Mg4Pt15Sn [P4/mmm] by r2SCAN -> Mg–Pt nearest-neighbor distance 2.77 Å, first-neighbor distance r(Pt–Pt) 2.77 Å, Pt–Sn nearest-neighbor distance 2.79 Å
Fe1 Pd1 Sc4 [#15] by r2SCAN -> magnetic moment 0.00 Bohr magnetons per atom
Bi2 Cs3 [#15] by r²SCAN+rVV10 -> formation energy -0.53 eV per atom
Ti4Mo3Cu [Pmmm] by r2SCAN -> modulus of rigidity (G) 47.6 GPa, Young's modulus 130 GPa, Poisson's ratio (μ) 0.37, ρ 7.34 g/cm³, modulus of hydrostatic compression 168 GPa, universal anisotropy 0.34